Computed values

DFT-r2SCAN predicts that Pt-site Rh in AlCuPt2 in P4/mmm (1 in every 16 substituted) has a substitution energy of 0.38 eV.

rVV10 gives Ni-site Al in Ni2PTe2 in P63/mmc (1 in every 12 substituted) (remark: doubtful) a substitution energy of -0.21 eV.

DFT-HSE06 predicts that Mg substituting for Na in juangodoyite Na2CuC2O6 in P21/c (1 in 8) (remark: doubtful: it includes the strain energy of another functional's geometry) has a substitution energy of -0.19 eV.

optB88-vdW predicts that W-site Sc (site 1 of 3) in MoS5Te3W3 in P3m1 (1 in every 9 substituted) (remark: doubtful: it includes the strain energy of another functional's geometry) has a substitution energy of -1.41 eV.

r2SCAN+SOC predicts that Pt-site Re in L12 Cu3Pt (1 in every 8 substituted) (remark: doubtful: it includes the strain energy of another functional's geometry) has a substitution energy of 2.77 eV.

DFT (LDA) predicts that Cl substituting for Se in CaYSe2 in R-3m (1 in 14) (remark: doubtful: it includes the strain energy of another functional's geometry) has a substitution energy of 0.68 eV.

DFT-PBEsol gives Sb substituting for Te in Cd3HgSe2Te2 in Amm2 (1 in 8) a substitution energy of 1.38 eV.

DFT-HSE06 gives Au-site Pd in AuFeSb4 in P21/c (1 in every 4 substituted) a substitution energy of -0.89 eV.

PET-MAD-S 1.6 (machine-learned potential) gives N substituting for S (site 2 of 2) in Pt3S2Se2Te2 in P3m1 (1 in 8) (remark: doubtful: it includes the strain energy of another functional's geometry) a substitution energy of 3.70 eV.

r2SCAN+SOC predicts that Sn-site As (site 2 of 8) in Ge3Si5Sn8 in Pm (1 in every 16 substituted) (remark: doubtful: it includes the strain energy of another functional's geometry) has a substitution energy of 0.09 eV.

SevenNet-l3i5 (machine-learned potential) predicts that Se substituting for S in Ag4TeO4S in P213 (1 in 4) has a substitution energy of 3.06 eV.

SevenNet-l3i5 (machine-learned potential) predicts that Ru-site Fe in Co3MoRu3W in P-6m2 (1 in every 9 substituted) has a substitution energy of 0.20 eV.

DFT-PBEsol gives Au-site Cd (6-fold site) in Au3Sb2 in P21/c (1 in every 18 substituted) a substitution energy of 0.07 eV.

BEEF-vdW predicts that Ge substituting for Si in HfNi2Si2 in I4/mmm (1 in 18) has a substitution energy of 0.79 eV.

MACE-MPA-0 (machine-learned potential) predicts that Bi-site Pb in rhombohedral Ba2BiO6Ta (1 in every 4 substituted) has a substitution energy of 0.43 eV.

SG4 gives Pd-site W in Pd2Ti in I4/mmm (1 in every 18 substituted) a substitution energy of 2.27 eV.

r2SCAN+SOC gives Ca-site Hf in CaGa4Pd2Ru in R-3m (1 in every 4 substituted) (remark: doubtful: it includes the strain energy of another functional's geometry) a substitution energy of 1.02 eV.

PET-OMat-S (machine-learned potential) predicts that Fe-site Cu (next to 4 Fe and 8 Ni) in Fe3Ni5 in Cmmm (1 in every 12 substituted) has a substitution energy of 0.21 eV.

PET-OMat-S (machine-learned potential) gives Co-site Ir in Heusler Co2MnSi in Fm-3m (1 in every 16 substituted) a substitution energy of 0.13 eV.

DFT-PBEsol predicts that Pd substituting for Ir (next to 6 Ir and 6 Ta) in Ta4Ir5 in I4/mmm (1 in 15) has a substitution energy of 0.79 eV.

PET-OMAD-S (machine-learned potential) gives Pb-site Sb in O6PbSnSr2 in P21/c (1 in every 4 substituted) a substitution energy of -2.16 eV.

DFT-PBEsol predicts that Cr substituting for Mn (next to 6 Co and 2 Mn) in Mn4Co3 in R-3 (1 in 16) (remark: doubtful) has a substitution energy of 0.30 eV.

DFT (LDA) predicts that Mn-site Pt in Ba3Mn2O9W in P-3m1 (1 in every 4 substituted) (remark: doubtful: it includes the strain energy of another functional's geometry) has a substitution energy of 3.77 eV.

r2SCAN+D3(BJ) predicts that As substituting for Se in Hf2TiS4Se2 in P-3m1 (1 in 8) (remark: doubtful) has a substitution energy of 2.31 eV.